monoclinic MgPtMoO6 (P2/c) / r²SCAN / V/N 10.8 Å³ per atom
ZrSn2O6 (P42/mnm) / r2SCAN+rVV10 / net magnetization 0.00 μ_B/atom
trigonal Ca5VP4 (P3m1) / r²SCAN / net magnetization 0.00 μ_B/atom
Zn2TeSe (P-4m2) / r2SCAN+rVV10 / enthalpy of formation -0.65 eV/atom
tetragonal MgGa2SiP4 (I-42m) / r²SCAN / clamped-ion permittivity ε∞ computed with the r2SCAN functional 8.71
tetragonal Mn3InGaAs4 (P-42m) / r2SCAN+rVV10 / maximum magnetic moment on an individual atom 4.11 Bohr magnetons / Js 0.28 T / absolute spin polarisation at the Fermi level 11 % / energy by which FM order is favored over the best competing order -306 meV per magnetic atom
hexagonal K3OsNb2O9 (P63/mmc) / r²SCAN / V/N 12.8 Å³ per atom
alpha-NaMnO2 (C2/m) / r2SCAN+U / crystallographic density Dx 4.23 g/cc / energy relative to competing phases -62 meV atom⁻¹; vs observed: NaMnO2 (β, Pmmn): density 4.2 g/cm³
monoclinic BeV2O6 (P2), (011) surface / r²SCAN / surface energy γ 0.52 J/m²
rhombohedral ThHf2Fe9 (R-3m) / r2SCAN with spin-orbit coupling, self-consistent / magnetic anisotropy energy density K calculated self-consistently with r²SCAN 2.53 MJ/m³ / MAE per magnetic atom (r2SCAN, self-consistent) 0.311 meV
monoclinic copper disulfide (C2/m) / r2SCAN+rVV10 / enthalpy of formation -0.19 eV/atom
NaFe4N4 (R-3m) / r²SCAN / modulus of rigidity 54 GPa / Young's modulus E 140 GPa